Compound, Space group, Case, Theory, Result
monoclinic Li3Ga2AlO6, "C2/m, monoclinic", "(100) surface, 12.9 Å film", DFT-LDA, ⟨dNN⟩ 1.919 Å; film thickness measured between the outermost atomic centers 11.48 Å; shortest interatomic distance 1.746 Å
monoclinic MoRuGe2, "P21, monoclinic", "(100) surface, 4.9 Å film", DFT (PBEsol), ⟨dNN⟩ 2.372 Å; film thickness measured between the outermost atomic centers 3.706 Å; shortest interatomic distance 2.277 Å
rhombohedral Ti3NbCN3, "R3m, rhombohedral", "(11-20) surface, 7.6 Å film", DFT (PBEsol), ⟨dNN⟩ 2.027 Å; film thickness measured between the outermost atomic centers 6.209 Å; shortest interatomic distance 1.957 Å
cubic TaW, "Pm-3m, cubic", "(110) surface, 4.6 Å film", DFT (PBE), ⟨dNN⟩ 2.673 Å; film thickness measured between the outermost atomic centers 2.188 Å; shortest interatomic distance 2.673 Å
beta-cristobalite SiO2, "I-42d, tetragonal", "(110) surface, 8.8 Å film", r2SCAN meta-GGA, ⟨dNN⟩ 1.583 Å; film thickness measured between the outermost atomic centers 8.083 Å; shortest interatomic distance 1.513 Å
orthorhombic ordered PtGe0.5Si0.5, "Pmc21, orthorhombic", "(010) surface, 12.1 Å film", DFT (PBEsol), ⟨dNN⟩ 2.407 Å; film thickness measured between the outermost atomic centers 10.57 Å; shortest interatomic distance 2.331 Å
tetragonal WSi2, I4/mmm, "(001) surface, 15.7 Å film", DFT (PBEsol), ⟨dNN⟩ 2.571 Å; film thickness measured between the outermost atomic centers 14.22 Å; shortest interatomic distance 2.538 Å
NbP, I41md, "(100) surface, 8.4 Å film", DFT (PBE), ⟨dNN⟩ 2.473 Å; film thickness measured between the outermost atomic centers 6.644 Å; shortest interatomic distance 2.395 Å
trigonal HfSn3Se8, "P-3m1, trigonal", "free-standing 2D crystal, 2 layers", PBE+D3(BJ), ⟨dNN⟩ 2.700 Å; vertical distance between the top and bottom atoms 9.276 Å; mean spacing of neighbouring layers 6.064 Å
orthorhombic ordered Zr0.5Ti0.5Si, "Pmc21, orthorhombic", "(010) surface, 10.4 Å film", DFT (PBE), ⟨dNN⟩ 2.525 Å; film thickness measured between the outermost atomic centers 9.324 Å; shortest interatomic distance 2.387 Å
rhombohedral ordered ZnS0.6Se0.4, "R3m, rhombohedral", "(11-20) surface, 3.9 Å film", DFT (PBE), ⟨dNN⟩ 2.295 Å; film thickness measured between the outermost atomic centers 2.469 Å; shortest interatomic distance 2.265 Å
monoclinic ordered NiGe0.5Si0.5, "P21/m, monoclinic", "(010) surface, 3.4 Å film", DFT (PBE), ⟨dNN⟩ 2.247 Å; film thickness measured between the outermost atomic centers 2.942 Å; shortest interatomic distance 2.210 Å
orthorhombic TiTaO4, "Cmmm, orthorhombic", "(010) surface, 6.7 Å film", DFT (PBEsol), ⟨dNN⟩ 1.937 Å; film thickness measured between the outermost atomic centers 6.250 Å; shortest interatomic distance 1.895 Å
rhombohedral ordered PbS0.8Te0.2, "R-3m, rhombohedral", "(11-20) surface, 8.6 Å film", DFT (PBE), ⟨dNN⟩ 2.790 Å; film thickness measured between the outermost atomic centers 7.293 Å; shortest interatomic distance 2.750 Å
VPdNi, Imm2, "(110) surface, 6.5 Å film", DFT (PBE), ⟨dNN⟩ 2.495 Å; film thickness measured between the outermost atomic centers 4.357 Å; shortest interatomic distance 2.440 Å
chalcopyrite-type LiPN2, -, "(110) surface, 6.4 Å film", DFT (PBE), ⟨dNN⟩ 1.689 Å; film thickness measured between the outermost atomic centers 5.631 Å; shortest interatomic distance 1.527 Å